Formula	Symmetry	Method	Result
PuO2(OH)2	C2/m	HSE06	calculated minimum vertical gap between the valence and conduction bands 3.15 eV
BaPbAl4O8	Imm2	HSE06	calculated minimum vertical gap between the valence and conduction bands 5.74 eV; calculated fundamental gap including spin–orbit effects 5.16 eV; calculated SOC-corrected minimum direct gap 5.19 eV
RbKCu4P2	I-4m2	HSE06	calculated minimum vertical gap between the valence and conduction bands 1.45 eV; calculated fundamental gap including spin–orbit effects 1.43 eV
Y4N2S3	C2/m	HSE06	calculated minimum vertical gap between the valence and conduction bands 2.39 eV; calculated fundamental gap including spin–orbit effects 2.34 eV
Rb3Ti2Cl9	Cmc21	HSE06	calculated minimum vertical gap between the valence and conduction bands 2.47 eV
AuAsF6	F-43m	HSE06	calculated minimum vertical gap between the valence and conduction bands 3.66 eV; calculated fundamental gap including spin–orbit effects 2.52 eV; calculated SOC-corrected minimum direct gap 3.03 eV
NaAg5F8	C2	r2SCAN	calculated minimum vertical gap between the valence and conduction bands 0.62 eV
PuB2O6	C2	r2SCAN+rVV10	calculated minimum vertical gap between the valence and conduction bands 1.36 eV; calculated fundamental gap including spin–orbit effects 1.34 eV